First-principles data

When monoclinic AlFe6Ga2 (C2/m, No. 12) is calculated with r²SCAN, the E_form is -0.13 eV per atom. When a free-standing 2D crystal of monoclinic S4SnTe (C2/m, No. 12) (5 monolayers) is calculated with r2SCAN+D3(BJ) (remark: doubtful: the cell may not be fully relaxed), the ionization potential is 5.99 eV. We ran r²SCAN on a neutral Se vacancy defect in orthorhombic AgSeTeY (Cmm2, No. 35) (supercell size: 32 atoms, reference: pure elements) and found that its formation energy is 3.04 eV. We ran Stillinger-Weber (force field) on orthorhombic HgSSe2Zn2 (Imm2, No. 44) and found that its bulk elastic modulus is 67 GPa. We ran r2SCAN+SOC on the (110) surface of Ge3Te4 (C2/m) (11.4 Å film) (remark: doubtful: it includes the strain energy of another functional's geometry) and found that its surface energy γ is 0.17 J m⁻². We ran r2SCAN+rVV10 on Zn at the Sn position in cubic CoRhSnTi (F-43m, No. 216) (substituted fraction x = 1/8) (remark: not the ground state) and found that its N(E) within ~0.4 eV of EF is 0.284 states/eV per atom, its spin polarization P close to the Fermi level is 83.62 %, its M_tot per cell is 14 μ_B and its maximum local spin moment is 1.573 μ_B. We ran r2SCAN+SOC on tetragonal BiInPt5 (P4/mmm, No. 123) and found that its N(E) within ~0.4 eV of EF is 0.381 states/eV per atom. We ran HISS on tetragonal CoCu3Sc4 (P4/mmm, No. 123) and found that its N(E) within ~0.2 eV of EF is 0.455 states/eV per atom, its spin polarization P close to the Fermi level is 12.97 % and its maximum local spin moment is 1.601 μ_B. When the (110) surface of monoclinic La2O7Ti2 (C2/m, No. 12) (11.6 Å thin film) is calculated with r²SCAN, the ionization potential is 6.29 eV. When the (10-10) surface of hexagonal InLaPdPt (P63mc, No. 186) (12.0 Å thin film) is calculated with r2SCAN+SOC, the WF is 3.36 eV. We ran GGA-PBEsol on the (10-10) surface of CoSnF6 (R-3) (6.0 Å film) and found that its surface energy γ is 0.48 J m⁻². We ran HISS on a (110) film of Cs2Ga2As2O (about 8 Å thick (on the ordered crystal's own axes), with K for the outermost Cs) and found that its calculated min. direct gap is 2.273 eV. When a (100) film of BaCdBiF (about 9 Å thick (on the ordered crystal's own axes), with As for the outermost Bi) is calculated with HSE, the calculated band gap is 1.01 eV. When a neutral F vacancy defect in rhombohedral AgF6Na (R-3, No. 148) (calculated in a cell of 32 atoms) is calculated with GGA-PBEsol, the M_tot per cell is 1 μ_B and the maximum local spin moment is 0.344 μ_B. We ran DFT-LDA on a free-standing 2D crystal of rhombohedral InNbO3 (R-3, No. 148) (4 monolayers) and found that its CBM depth below vacuum is 3.62 eV. We ran r2SCAN+SOC on a neutral Sb-on-In antisite defect in trigonal ordered In0.5Al0.5P0.5Sb0.5 (P3m1, No. 156) (supercell size: 36 atoms, reference: pure elements) (remark: doubtful: it includes the strain energy of another functional's geometry) and found that its formation energy is 1.56 eV.